Calculated properties

Formula & Symmetry & Case & Method & Remark & Result \\
\hline
BaCaZn₂Ge₂ & P3̄m1 & - & PET-OMAD-S (machine-learned potential) & without LO-TO splitting & top zone-centre optical mode 217 cm^-1 \\
CV2 & P-3m1 & - & DFT (LDA) & without LO-TO splitting & top zone-centre optical mode 716 cm^-1 \\
BiScS₃ & P2₁/m & - & PET-OMAD-S (machine-learned potential) & - & V/N 24.7 Å^3/atom \\
Zr₂CoNi & P2₁/m & - & PET-OMAD-S (machine-learned potential) & - & lowest optical phonon frequency at Γ (imaginary shown as negative) 106.2 cm^-1 \\
Cr₃Ru & Immm & - & DFT-r2SCAN & without LO-TO splitting & top zone-centre optical mode 304 cm^-1 \\
Nb₂CuSi₂ & Immm & - & DFT-HSE06 & - & ΔHf -0.58 eV/atom \\
CdSb₂ & I4₁22 & biaxial ε∥ = +1.5%, (110) plane & DFT-HSE06 & - & calculated Eg 0.27 eV \\
Nb₃Mo₃N₄ & P4mm & - & DFT-r2SCAN & - & average DOS within approximately ±0.2 eV of the Fermi level 0.359 states/eV per atom \\
Rb₂InH₅ & I4mm & - & DFT (LDA) & doubtful & ε∞ (isotropic average) 3.245; directionally averaged long-wavelength refractive index 1.801 \\
Nb3CrMo4 & P4/mmm & - & PET-OMat-S (machine-learned potential) & - & ΔHf -0.02 eV/atom \\
RbSnGaF₆ & P1 & - & DFT-r2SCAN & doubtful & vt (polycrystal) 1.775 km s⁻¹; Debye characteristic temperature from elastic data 231.8 K \\
YCd2NbO6 & R3 & - & DFT-r2SCAN & - & average electron effective mass 0.46 m_0 \\
Zn₃GaAlO₆ & R3m & - & DFT-r2SCAN & - & lattice parameter along the a axis 3.148 Å; c lattice constant 41.54 Å; volumetric mass density 5.434 g/cm³; mean nearest-neighbor separation 1.937 Å \\
TiNbS & P4/nmm & - & vdW-DF3-opt2 & - & average DOS within approximately ±0.4 eV of the Fermi level 0.650 states/eV per atom \\
Ba₂MgSbO₆ & Fm3̄m & - & SevenNet-0 (machine-learned potential) & - & ΔHf -2.29 eV/atom \\
RbLiWO₄ & I4̄ & uniaxial strain ε = -1.2% along [001] & PET-OMAD-S (machine-learned potential) & without LO-TO splitting & top zone-centre optical mode 939 cm^-1 \\
CaGaH5 & P21 & +2% biaxial strain in the (001) plane & BLYP+D3(BJ) & - & V/N 10.3 Å^3/atom \\
CuAu-ordered CuInS2 & P-4m2 & -1% biaxial strain in the (001) plane & DFT (LDA) & - & lowest optical phonon frequency at Γ (imaginary shown as negative) 66.46 cm^-1 \\
ZnBAlS₄ & I4̄ & - & DFT-PBEsol & - & lowest optical phonon frequency at Γ (imaginary shown as negative) 119.6 cm^-1; ε∞ (isotropic average) 5.773; lattice thermal conductivity at 300 K, averaged over x, y and z 12.92 W/(m K); κL perpendicular to c at 300 K 11.52 W/(m K); c-axis lattice thermal conductivity at 300 K 15.70 W/(m K); orientation-averaged phonon thermal conductivity at 300 K for isotopically pure material 13.22 W/(m K) \\
TaPt & P4/mmm & - & HSE12 & - & average DOS within approximately ±0.2 eV of the Fermi level 0.362 states/eV per atom; mean magnitude of the group velocity on the Fermi surface 8.519 10⁵ m/s \\
InPO₄ & I4̄ & keeping the GaPO₄ lattice & DFT-HSE06 & - & calculated minimum direct band gap 5.960 eV \\
BaCaAu₂Zn₂ & P3̄m1 & - & PET-MAD-S 1.6 (machine-learned potential) & - & elastic stiffness constant C44 17.42 GPa; Poisson's ratio (Voigt–Reuss–Hill average) 0.343; isotropic aggregate VP 2.928 km s⁻¹; vt (polycrystal) 1.433 km s⁻¹; Debye characteristic temperature from elastic data 164.7 K \\
Zn₂SnO₄ & Pbam & - & DD-RSH-CAM & - & calculated Eg 4.47 eV \\
CuMg₂AlS₄ & I4̄2m & - & DFT-r2SCAN & - & calculated Eg 2.59 eV \\